Computed values

- Al(C2H5)2(hfac) adsorbed on Al/Cu-terminated θ-CuAl2(101), hfac: hexafluoroacetylacetonate: detailed balance with unit sticking on optB88-vdW//rev-vdW-DF2 (remark: the same calculation in rev-vdW-DF2 missed its lab check on binding energies) log10 of the desorption rate constant in s⁻¹ (200 °C) -1.4, log10 of the desorption rate constant in s⁻¹ (300 °C) 2.4, log10 of the desorption rate constant in s⁻¹ (400 °C) 5.0
- amorphous HfO2 with 6.7 OH/nm², band of the bend of OH bonded to two Hf (the highest in wavenumber of 6 such; one mode per cell) at the reacting site before the step O-H* + O-HfCl3* → (O)2HfCl2* + HCl (earlier: HfCl4 binds at O-H and loses Cl as HCl), simulation cell of 1.2 nm²: rev-vdW-DF2 (remark: such values missed their lab check in r2SCAN+rVV10; one small patch, and a learned potential made the glass) harmonic wavenumber 1282 cm-1
- solid Al2(C6H14NO)2(Me)4 (C6H14NO has SMILES CC(C)N([O-])C(C)C), molecular crystal in the P-1 structure, primitive cell of 1 formula unit: r²SCAN-D4//rev-vdW-DF2 (remark: the same calculation in rev-vdW-DF2 missed its lab check on differences between like compounds; melting and decomposition are ignored; this method overstates metal-organics' vapor pressures, on average over tenfold; a very soft mode may overstate the entropy and pressure) log10 of the vapor pressure in Pa (25 °C) -1.7, log10 of the vapor pressure in Pa (125 °C) 3.1, log10 of the vapor pressure in Pa (175 °C) 4.7, log10 of the vapor pressure in Pa (225 °C) 6.0, sublimation temperature at a vapor pressure of 1 Torr 372 K
- Sr-Ge co-doped wurtzite GaN with 12.5% Sr and 12.5% Ge on the cation sites, fully relaxed, single Ga36Sr6Ge6N48 SQS: HSE06 on r²SCAN+rVV10 geometries (remark: this method missed its lab check) calculated band gap (counting any defect levels) 1.78 eV
- amorphous In-Ga oxide (In:Ga = 1:5), Ga atom (bonded to 4 O at 1.82 to 1.89 Å) (the 2nd highest in coupling of 4 such), defect-free, quenched sample 4: HSE06 on r²SCAN geometries (remark: such values missed their lab check; a learned potential made the glass) quadrupole coupling C_Q of ⁷¹Ga 14.4 MHz
- elementary step CH3CH2I* → C2H5* + I* on the Ru(0001) surface precovered by 3.1 Me-amd nm⁻², 1.59 nm² cell, Me-amd: N,N'-dimethylacetamidinate: harmonic transition-state theory on optB88-vdW//rev-vdW-DF2 (remark: the same calculation in rev-vdW-DF2 missed its lab check on clean surfaces' barriers) log10 of the forward rate constant in s⁻¹ (200 °C) 9.2, log10 of the forward rate constant in s⁻¹ (300 °C) 9.8, log10 of the forward rate constant in s⁻¹ (400 °C) 10.2, log10 of the backward rate constant in s⁻¹ (300 °C, per site at unit coverages) 0.3
- Ta (Im-3m), Hf solute: PBEsol on r²SCAN geometries (remark: the same calculation in r2SCAN missed its lab check on differences between solutes) equilibrium activation energy of diffusion by vacancies, from its most stable site 3.69 eV
- wurtzite AlN, Hf–Mg defect pair (HfAl–MgAl), charge +1, spin 1/2, about Cs symmetry, nucleus: N with 3 Al at 1.91 Å and 1 Mg at 2.18 Å, with the most spin: r²SCAN on HSE06 geometries quadrupole coupling eQVzz/h of ¹⁴N 4.16 MHz, net spin on the atom (in its Voronoi cell) 0.538 electrons
- Ge(110), with one H on each top Ge atom, after adsorbing 4.4 HCl per nm², 1.36 nm² cell: rev-vdW-DF2//r²SCAN+rVV10 (remark: a rebuilt layer, which a real surface needn't reach; r2SCAN+rVV10 missed its lab check on level shifts) shift of the vacuum level from the unmodified surface (against the potential deep in the slab) 0.95 eV
- alpha-quartz GeO2, Ge-site vacancy (VGe), total spin moment of 1 μB in the -1 charge state and 0 μB in the -2 charge state, with a metastable structure in the -1 charge state: DD-r²SCAN (remark: one charge is never the lowest (negative U); one vibration describes it poorly; such values missed their lab check) Huang Rhys factor (charge -1, from the geometry of charge -2) 99, effective phonon energy (charge -1, along the -1/-2 configuration coordinate) 22 meV, Huang Rhys factor (charge -2, from the geometry of charge -1) 35, effective phonon energy (charge -2, along the -1/-2 configuration coordinate) 49 meV, emission width at 0 K (electron capture at charge -1) 0.42 eV
- zinc-blende SiGe (F-43m), Cd dopant on a Si site (CdSi), an ordered alloy, charge -1, spin 1/2, about Cs symmetry, nucleus: Cd with 4 Ge at 2.51 to 2.63 Å, part of the defect, 2.63 Å from the atom with the most spin: PBEsol on HSE06 geometries (remark: sensitive to the k-mesh; the isotropic part lacks core polarization) isotropic ¹¹¹Cd hyperfine coupling a 23.1 MHz, axial ¹¹¹Cd hyperfine coupling b (A∥ = a + 2b) -41.8 MHz
- TaN(001)/a-Al2O3/TaN(001) stack with 4.8 extra O atoms per nm², N vacancy (in the electrode's outer plane; nearest its centre are Ta at 1.8 Å, Ta at 2.2 Å and Ta at 2.2 Å) in a stack: PBEsol on r²SCAN geometries (remark: atoms' shifts narrowly missed their lab check; one small model of the interface; the stack has a lower, rebuilt form) initial-state O 1s binding-energy shift caused by the defect (one atom 3.0 Å from the defect's centre) 0.10 eV, initial-state N 1s binding-energy shift caused by the defect (one atom 3.0 Å from the defect's centre) -0.13 eV, initial-state N 1s binding-energy shift caused by the defect (mean over 2 atoms 3.1 Å from the defect's centre, the 4th highest in value of 4 sorts there) -0.23 eV, initial-state N 1s binding-energy shift caused by the defect (one atom 3.1 Å from the defect's centre, the 3rd highest in value of 4 sorts there) -0.17 eV, initial-state N 1s binding-energy shift caused by the defect (mean over 2 atoms 3.1 Å from the defect's centre, the 2nd highest in value of 4 sorts there) -0.01 eV, initial-state N 1s binding-energy shift caused by the defect (one atom 3.1 Å from the defect's centre, the highest in value of 4 sorts there) 0.20 eV
- β-Si3N4(0001) functionalized with 6.0 NH2 and 6.0 NH per square nanometer, reaction N-H* + Al(iBu)3 → N-Al(iBu)2* + isobutane (first ligand exchange), simulation cell of area 1.50 nm²: r²SCAN+rVV10 (remark: charges from the smooth valence density) Bader charge of the reacting N atom at the transition state -1.87 e, Bader charge of the reacting H atom at the transition state 0.31 e, Bader charge of the reacting Al atom at the transition state 2.31 e, Bader charge of the reacting C atom at the transition state -0.52 e
- (010) surface of fluorinated β-Ga2O3, 11.6 F atoms/nm², ligand transfer F* + SiBr(CH3)3 → Br* + SiF(CH3)3, which hands Br to a top Ga atom (originally bonded to 3 F and 2 O), cell area 1.37 nm²: ωB97M-V//r²SCAN+rVV10 (remark: not checked against measurements; the surface is metastable, as it has a lower form) energy of the most strongly bound state found (relative to the separated reactants) -2.15 eV
- amorphous In-Ga-Zn oxide (In:Ga:Zn = 1:1:2), O atom (neighbours Ga at 1.91 Å (which has 4 O), Ga at 1.98 Å (4 O), In at 2.19 Å (5 O), In at 2.26 Å (6 O); 2.0 Å from the defect) at an O vacancy (charge +2; the missing O was bonded to 1 In and 2 Ga; nearest metals Ga at 1.8 Å, In at 2.4 Å, Ga at 2.7 Å, Ga at 3.2 Å and In at 3.6 Å): LAK with a full core hole on r²SCAN geometries (remark: such values missed their lab check; a learned potential made the glass) shift of the onset of the O K-edge absorption (relative to the same atom without the defect) -0.10 eV, shift of the centroid of the O K-edge absorption (relative to the same atom without the defect) 0.07 eV
- intermediate of the gas-phase oxidative addition RhCp + PH3 → RhH(PH2)Cp, total spin 1, having the pre-existing bonds as well as the new ones: r²SCAN-D4//ωB97X-D3(BJ) (remark: not checked against measurements) enthalpy at 298 K relative to the separated reactants -157.0 kJ/mol
- amorphous indium gallium zinc oxide with an atomic ratio of In:Ga:Zn = 2:1:2, O atom (bonded to 1 In and 2 Ga; 2.79 Å from the defect) at interstitial H (charge -1; as H on metal; nearest metals Zn at 1.7 Å, Ga at 2.0 Å, Zn at 2.0 Å, Ga at 3.1 Å and Zn at 3.2 Å): LAK on r²SCAN geometries (remark: such values missed their lab check; a learned potential made the glass; usually not the lowest form at this charge) quadrupole coupling C_Q of ¹⁷O 4.60 MHz
- the gas-phase protolysis BBrF2 + HF → BF3 + HBr: transition-state theory with Eckart tunneling on PBE0-D3(BJ)//ωB97X-D3(BJ) (remark: the same calculation in ωB97M-V missed its lab check on rates) log10 of the rate constant in cm³ molecule⁻¹ s⁻¹ (100 °C, high-pressure limit) -17.7, log10 of the rate constant in cm³ molecule⁻¹ s⁻¹ (200 °C, high-pressure limit) -16.8, log10 of the rate constant in cm³ molecule⁻¹ s⁻¹ (300 °C, high-pressure limit) -16.1, log10 of the rate constant in cm³ molecule⁻¹ s⁻¹ (400 °C, high-pressure limit) -15.6
- (0001) LaF3, ligand transfer F* + SiF2Cl2 → Cl* + SiF3Cl, which hands Cl to a top La atom (originally bonded to 9 F), cell area 1.33 nm²: transition-state theory on rev-vdW-DF2//r²SCAN+rVV10 (remark: r2SCAN+rVV10 missed its lab check on barriers; a higher saddle may lie on the way; other bonds change too; the saddle covers only a later part of the step) log10 of the rate of crossing the barrier in s⁻¹ (from the gas at 1 Torr, per free site, 150 °C) 2.1, log10 of the rate of crossing the barrier in s⁻¹ (from the gas at 1 Torr, per free site, 250 °C) 1.7, log10 of the rate of crossing the barrier in s⁻¹ (from the gas at 1 Torr, per free site, 350 °C) 1.5, log10 of the rate constant of crossing the barrier in s⁻¹ (from the adsorbed state, 150 °C) 7.9, log10 of the rate constant of crossing the barrier in s⁻¹ (from the adsorbed state, 250 °C) 8.8, log10 of the rate constant of crossing the barrier in s⁻¹ (from the adsorbed state, 350 °C) 9.4
- α-PdCl2(110), reaction Pd(NMe3)* + 2 Cl* → Pd vacancy + PdCl2(NMe3)(g) at a top Pd atom (originally bonded to 4 Cl), 1.55 nm² cell: RPBE//r²SCAN+rVV10 (remark: not checked against measurements; a state may be metastable) desorption energy of the etch product 1.13 eV
- hexagonal La2O3 (P-3m1), Cu dopant on a La site (CuLa), charge +1, spin 1/2, about C1 symmetry, nucleus: O with 5 La at 2.68 to 2.81 Å and 2 O at 2.92 to 2.98 Å, with the most spin: PBEsol on HSE06 geometries (remark: a lower, rearranged state exists) isotropic ¹⁷O hyperfine coupling a -19.9 MHz, axial ¹⁷O hyperfine coupling b (A∥ = a + 2b) -80.5 MHz, quadrupole coupling eQVzz/h of ¹⁷O -9.37 MHz, net spin on the atom (in its Voronoi cell) 0.574 electrons
- Mn replacing Si at a (011) twin boundary in NiSi (MnP-type), solute coverage 3.01 atoms/nm²: DFT (PBEsol) (remark: the solute's site lies off the boundary plane; the solute changed the boundary's structure) magnetic moment of the Mn solute 3.58 μB
- fluorinated wurtzite ZnO(10-10), with 11.9 F per nm², Si atom (bonded to N and 3 C) of intact adsorbed SiMe3(NMe2), coverage 0.75 per nm²: r²SCAN on r²SCAN+rVV10 geometries (remark: the surface is metastable, as it has a lower form; a bond of the surface opens) Bader charge of Si (ground state) 2.84 e, Bader charge of Si (with the core hole, counting its charge) 2.00 e, adsorbate's gain of Bader electrons with the core hole (which overstates the charge transfer) 0.10
- 2H-WSe2 (P63/mmc) with Cl on 1.56% of the Se sites (5.0×10²⁰ cm⁻³), bulk layered crystal, periodic array of neutral dopants, at the undoped r2SCAN+rVV10 lattice, no spin-orbit coupling: TASK on r²SCAN+rVV10 geometries (remark: the same calculation in HSE06 missed its lab check; its carriers are neither clearly free nor bound) calculated change in the band gap on doping (between the host-like band edges) -0.032 eV
- amorphous indium gallium zinc oxide with an atomic ratio of In:Ga:Zn = 3:1:2, Zn atom (bonded to 4 O; 3.16 Å from the defect) at interstitial H (charge -1; as a hydroxyl; nearest metals Ga at 2.4 Å, Ga at 2.5 Å, In at 2.6 Å, In at 2.7 Å and Zn at 3.2 Å): r2SCAN meta-GGA (remark: not checked against measurements; a learned potential made the glass; it may ionize in a larger cell; metals trap two of the electrons, and in HSE06 such forms are almost never as stable as charge +1; without the cell's charged background, about 0.2 eV higher per unit of positive charge; with the core hole its sign may differ) initial-state Zn 1s binding-energy shift (relative to its element's mean in the defect-free film) -0.34 eV, initial-state Zn 1s binding-energy shift (relative to the same atom without the defect) 0.04 eV
- dissociative ionization of SnF(hmds) in the gas phase forming the SnF⁺ fragment ion, neutral bis(trimethylsilyl)amido and 2 electrons, hmds: bis(trimethylsilyl)amido: PBE0-D3(BJ)//ωB97X-D3(BJ) (remark: not checked against measurements) thermochemical threshold energy at 0 K 10.76 eV
- am-In2O3, O atom (bonded to 3 In; 2.75 Å from the defect) at an O vacancy with one H 3.3 Å away (charge -1; as H on metal; the missing O was bonded to 3 In; the metals nearest to the vacant site are In at 1.4 Å, In at 1.9 Å, In at 2.3 Å, In at 3.1 Å and In at 3.8 Å): LAK on r²SCAN geometries (remark: such values missed their lab check; a learned potential made the glass; metals trap two of the electrons, and in HSE06 such forms are almost never as stable as charge +1) quadrupole coupling C_Q of ¹⁷O 3.95 MHz
- amorphous ternary oxide containing indium and zinc in a mole ratio of 1 to 3, Zn atom (bonded to 5 O at 2.01 to 2.30 Å), defect-free quenched configuration #6: HSE06 on r²SCAN geometries (remark: such values missed their lab check; a learned potential made the glass) quadrupole coupling C_Q of ⁶⁷Zn -14.7 MHz
- amorphous indium gallium zinc oxide with an atomic ratio of In:Ga:Zn = 3:2:1, 102 O atoms, defect-free quenched configuration #5: HSE06 on r²SCAN geometries (remark: such values missed their lab check; a learned potential made the glass) mean size of the quadrupole coupling C_Q of ¹⁷O (over all) 3.78 MHz, mean size of the quadrupole coupling C_Q of ¹⁷O (over the 48 bonded to 3 metals) 5.00 MHz, mean size of the quadrupole coupling C_Q of ¹⁷O (over the 51 bonded to 4 metals) 2.69 MHz, mean size of the quadrupole coupling C_Q of ¹⁷O (over the 3 bonded to 5 metals) 2.61 MHz
- wurtzite AlN with Mg on 25% of the cation sites and Zr on 25% of the cation sites, with the dopants confined to every second basal plane, stress-free, Al24Mg12Zr12N48 cell: HSE06 on r²SCAN+rVV10 geometries (remark: this method missed its lab check) calculated band gap (counting any defect levels) 2.18 eV
- Sb2Te3, Sb knock-on, tetradymite structure, site with 6 Te neighbours, 140 atoms, T = 0 K, r2SCAN+rVV10 lattice, knock-on along [-0.07 1 -0.93 -0.04] at 44° to the closest bond direction, path passing 2.0 Å from the Sb atom 3.8 Å ahead, one run, E_PKA = 9.95 eV: r²SCAN molecular dynamics potential energy over the perfect crystal's (at 8.03 fs) 0.23 eV, potential energy over the perfect crystal's (at 10.9 fs) 0.43 eV, potential energy over the perfect crystal's (at 16.73 fs) 1.04 eV, potential energy over the perfect crystal's (at 22.79 fs) 1.88 eV, potential energy over the perfect crystal's (at 36.19 fs) 3.52 eV, potential energy over the perfect crystal's (at 52.06 fs) 3.76 eV
- Ir(CH2CHCH2)(CO)3* → Ir(CH2CHCH2)(CO)2* + CO* on CH2CHCH2/Ir(111) (CH2CHCH2 precoverage = 3.1 nm⁻²), A = 1.61 nm²: RPBE//rev-vdW-DF2 energy of the transition state relative to the gas-phase reactant 0.66 eV